## Nb3NiSe6 (space group P6322), Co substituting for Ni, 1 in 4
DFT-r2SCAN results
remark: not the ground state
substitution energy E$_{sub}$: -0.1 eV

## PPt$_3$Sr (space group C2/m, monoclinic), potassium on the strontium site, 1 of 6 replaced
SevenNet-0 (machine-learned potential) results
substitution energy E$_{sub}$: 1.9 eV

## NiRh$_2$S$_4$ (space group I4$_1$/amd, tetragonal), cobalt on the nickel site, 1 of 4 replaced
DFT-HSE06 results
substitution energy E$_{sub}$: 0.6 eV

## La$_4$Te$_7$ (space group Cmm2, orthorhombic), iodine on the tellurium site (5-fold site), 1 of 21 replaced
r2SCAN+D3(BJ)-ATM results
remark: doubtful
substitution energy E$_{sub}$: 0.0 eV